DFT results

| formula | space group | system | functional | wavenumber of the lowest-lying optical phonon at the Brillouin zone centre (negative if imaginary) [cm⁻¹] |
|---|---|---|---|---|
| FeMnB2 | Amm2 | under biaxial strain of +3% in the (001) plane | PBEsol | 236.8 |